Simulation summary

1. Ga2Se (P-3m1): r²SCAN spread of the superconducting gap over the Fermi surface in r2SCAN, with any correction for spin-orbit coupling 24 %, London penetration depth without defects in r2SCAN, with any correction for spin-orbit coupling 45 nm, coherence length without defects in r2SCAN, with any correction for spin-orbit coupling 198 nm, product of λ and the phonons' mean square energy in r2SCAN, with any correction for spin-orbit coupling 110 meV², logarithmic mean energy of the phonons that couple in r2SCAN, with any correction for spin-orbit coupling 10.6 meV, depairing current density without defects 24.8 MA/cm²
2. ScZr4N4 (I4/m): r²SCAN spread of the superconducting gap over the Fermi surface in r2SCAN, with any correction for spin-orbit coupling 90 %, London penetration depth without defects in r2SCAN, with any correction for spin-orbit coupling 62 nm, coherence length without defects in r2SCAN, with any correction for spin-orbit coupling 35 nm, product of λ and the phonons' mean square energy in r2SCAN, with any correction for spin-orbit coupling 1251 meV², logarithmic mean energy of the phonons that couple in r2SCAN, with any correction for spin-orbit coupling 34.2 meV, thermodynamic critical field at 0 K 115 mT
3. Zr4N3 (R-3m): r²SCAN spread of the superconducting gap over the Fermi surface in r2SCAN, with any correction for spin-orbit coupling 45 %, London penetration depth without defects in r2SCAN, with any correction for spin-orbit coupling 73 nm, coherence length without defects in r2SCAN, with any correction for spin-orbit coupling 49 nm, product of λ and the phonons' mean square energy in r2SCAN, with any correction for spin-orbit coupling 858 meV², logarithmic mean energy of the phonons that couple in r2SCAN, with any correction for spin-orbit coupling 26.7 meV
4. Ti2Rh3 (I4/mmm): r²SCAN spread of the superconducting gap over the Fermi surface in r2SCAN, with any correction for spin-orbit coupling 90 %, London penetration depth without defects in r2SCAN, with any correction for spin-orbit coupling 65 nm, coherence length without defects in r2SCAN, with any correction for spin-orbit coupling 171 nm, product of λ and the phonons' mean square energy in r2SCAN, with any correction for spin-orbit coupling 145 meV², logarithmic mean energy of the phonons that couple in r2SCAN, with any correction for spin-orbit coupling 11.5 meV
5. Nb4SiC3 MAX phase: r²SCAN spread of the superconducting gap over the Fermi surface in r2SCAN, with any correction for spin-orbit coupling 22 %, London penetration depth without defects in r2SCAN, with any correction for spin-orbit coupling 63 nm, coherence length without defects in r2SCAN, with any correction for spin-orbit coupling 31 nm, product of λ and the phonons' mean square energy in r2SCAN, with any correction for spin-orbit coupling 1106 meV², logarithmic mean energy of the phonons that couple 24.9 meV
6. Mg7In5 (C2/m): r²SCAN spread of the superconducting gap over the Fermi surface in r2SCAN, with any correction for spin-orbit coupling 29 %, London penetration depth without defects in r2SCAN, with any correction for spin-orbit coupling 39 nm, coherence length without defects in r2SCAN, with any correction for spin-orbit coupling 845 nm, product of λ and the phonons' mean square energy in r2SCAN, with any correction for spin-orbit coupling 101 meV², logarithmic mean energy of the phonons that couple 8.6 meV
7. Nb5N4 (I4/m): r²SCAN spread of the superconducting gap over the Fermi surface in r2SCAN, with any correction for spin-orbit coupling 38 %, London penetration depth without defects in r2SCAN, with any correction for spin-orbit coupling 68 nm, coherence length without defects in r2SCAN, with any correction for spin-orbit coupling 10 nm, product of λ and the phonons' mean square energy in r2SCAN, with any correction for spin-orbit coupling 948 meV², logarithmic mean energy of the phonons that couple in r2SCAN, with any correction for spin-orbit coupling 14.1 meV
8. Zr4CuGe (I422): r²SCAN spread of the superconducting gap over the Fermi surface in r2SCAN, with any correction for spin-orbit coupling 27 %, London penetration depth without defects in r2SCAN, with any correction for spin-orbit coupling 89 nm, coherence length without defects in r2SCAN, with any correction for spin-orbit coupling 24 nm, product of λ and the phonons' mean square energy in r2SCAN, with any correction for spin-orbit coupling 221 meV², logarithmic mean energy of the phonons that couple in r2SCAN, with any correction for spin-orbit coupling 14.3 meV